DFT results

[WC] NaLuAs2O6 (R3): harmonic average of the effective mass of holes over crystal directions = 1.647 m₀
[AM05+U+SOC] Rb2MnCl4Br2 (I4/mmm) (remark: doubtful: the gap is so narrow that the bands may be inverted): harmonic average of the effective mass of holes over crystal directions = 1.479 m₀
[DFT (PBEsol)] RbCd2BO3Br2 (R32): harmonic average of the effective mass of holes over crystal directions = 2.121 m₀, polycrystalline shear modulus in the Voigt-Reuss-Hill approximation = 7.87 GPa, E_VRH = 21.31 GPa, elastic modulus C11 = 55.82 GPa, elastic modulus C12 = 24.42 GPa
[DFT (PBEsol)] NaBaTeF (P4/nmm) (remark: doubtful): harmonic average of the effective mass of holes over crystal directions = 0.688 m₀
[rMS-RPBEl] MgCd2ZnS2O2 (Pm): harmonic average of the effective mass of holes over crystal directions = 0.535 m₀
[DFT (PBEsol)] MgPb2Se3 (P-3m1), under biaxial strain of +2.4% in the (0001) plane, other dimensions fixed: harmonic average of the effective mass of holes over crystal directions = 0.177 m₀, energy difference ΔE with respect to the unstrained lattice = 10.86 meV/atom, average of the two in-plane principal stresses (tension taken as positive) = 2.720 GPa
[DFT (r2SCAN)] Li2GaF5 (P4/mmm) (remark: doubtful): harmonic average of the effective mass of holes over crystal directions = 2.817 m₀
[rMGGAC] Ba2CdSb2 (Cmc2_1): harmonic average of the effective mass of holes over crystal directions = 0.349 m₀
[DFT (r2SCAN)] Sr4HfPbO8 (P2/m): harmonic average of the effective mass of holes over crystal directions = 2.443 m₀, highest Gamma-point phonon wavenumber of the calculated cell = 629.9 cm-1, energy relative to the composition-weighted average of Sr2HfO4 and Sr2PbO4 in their Pbam forms = 5.493 meV/atom
[SCAN] InGaI6 (C2): harmonic average of the effective mass of holes over crystal directions = 1.091 m₀
[DFT (PBEsol)] BaTl2S4 (Cccm): harmonic average of the effective mass of holes over crystal directions = 0.674 m₀, polycrystalline shear modulus in the Voigt-Reuss-Hill approximation = 14.87 GPa, E_VRH = 38.55 GPa, Voigt-Reuss-Hill Poisson ratio ν_VRH = 0.296, polycrystalline P-wave velocity = 3.003 km/s
[MS2] CaCP2 (R-3m): harmonic average of the effective mass of holes over crystal directions = 0.300 m₀
[optB86b-vdW] AgAlSTe (Cc): harmonic average of the effective mass of holes over crystal directions = 0.345 m₀
[DFT (PBEsol)] K2BaMo2O8 (R-3m) (remark: doubtful): harmonic average of the effective mass of holes over crystal directions = 4.138 m₀
[DFT (PBEsol)] Fr2KScI6 (Fm-3m) (remark: doubtful): harmonic average of the effective mass of holes over crystal directions = 1.120 m₀
[DFT (PBEsol)] NaCu2PSe2S2 (Fmm2) (remark: doubtful): harmonic average of the effective mass of holes over crystal directions = 0.631 m₀